Computed values

defect chalcopyrite Ga₂MnSe₄, Cr substituting for Mn (Cr(Mn)), sublattice concentration 1/5 by r²SCAN+rVV10 → total spin moment per cell 24 μB, largest local spin magnetic moment μ_spin 4.422 μB
BaCu₂F₂S₂Sr [No. 99], neutral missing F atom (v(F)), simulation box of 32 atoms by GGA-PBEsol (remark: doubtful) → total spin moment per cell 0.926 μB
beta-MoO₄Zn, Mg substituting for Mo (Mg(Mo)), sublattice concentration 1/4 by SOGGA11 → total spin moment per cell 4 μB, largest local spin magnetic moment μ_spin 0.701 μB
rock-salt BaO, P substituting for O (P(O)), sublattice concentration 1/16 by GGA-PBEsol → total spin moment per cell 1 μB, largest local spin magnetic moment μ_spin 0.532 μB
InSe₂Y [No. 160], neutral In antisite on the Se site (In(Se)) (3-fold site), simulation box of 28 atoms by HSE (remark: doubtful) → total spin moment per cell 0.500 μB, largest local spin magnetic moment μ_spin 0.046 μB
GeS₂ [No. 122], Re substituting for Ge (Re(Ge)), sublattice concentration 1/10 by SOGGA → total spin moment per cell 0.999 μB, largest local spin magnetic moment μ_spin 0.567 μB
Ga3AlSe4 [P3m1], As substituting for Se (site 5 of 8), 1 in 24 by LDA (remark: doubtful) → total spin moment per cell 0.000 μB, largest local spin magnetic moment μ_spin 0.000 μB
Cl₅CoCs₃ [No. 140], neutral interstitial Cl (Clᵢ), simulation box of 36 atoms by r²SCAN+rVV10 → total spin moment per cell 13 μB, largest local spin magnetic moment μ_spin 2.832 μB
F₂MnS₂Sr₂ [No. 115], Cr substituting for Mn (Cr(Mn)), sublattice concentration 1/4 by optB88-vdW → total spin moment per cell 1 μB, largest local spin magnetic moment μ_spin 4.059 μB
AsBr₅Cs₂ [No. 107], neutral missing Br atom (v(Br)) (site 2 of 2), simulation box of 32 atoms by LDA → total spin moment per cell 1 μB, largest local spin magnetic moment μ_spin 0.876 μB
MnBi2S4 [I41/amd], Ge substituting for Bi, 1 in 8 by rMS-RPBEl (remark: doubtful) → total spin moment per cell 0.040 μB, largest local spin magnetic moment μ_spin 4.181 μB
Au₂KRb₃Sb₂ [No. 6], neutral missing K atom (v(K)), simulation box of 32 atoms by DD-r²SCANH (remark: doubtful) → total spin moment per cell 1 μB
Mg5NiO6 [C2/m], neutral Mg vacancy (site 1 of 3), 36-atom cell by PBEsol+SOC → total spin moment per cell 4.018 μB, largest local spin magnetic moment μ_spin 1.211 μB, largest single-atom μ_orb (magnitude) 0.106 μB
Ba₃MoO₉Y₂ [No. 164], neutral missing O atom (v(O)) (6-fold site), simulation box of 30 atoms by r²SCAN (remark: doubtful) → total spin moment per cell 2 μB, largest local spin magnetic moment μ_spin 0.422 μB
Cd2HgZn3S6 [P3m1], As substituting for S (next to 1 Hg and 3 Zn), 1 in 18 by r²SCAN (remark: doubtful: the moment doesn't fit the electron count, so bands are partly filled on this k-mesh) → total spin moment per cell 0.556 μB, largest local spin magnetic moment μ_spin 0.122 μB
delafossite AgAlO₂ [No. 166], Cu substituting for Al (Cu(Al)), sublattice concentration 1/7 by WC → total spin moment per cell 2 μB, largest local spin magnetic moment μ_spin 0.855 μB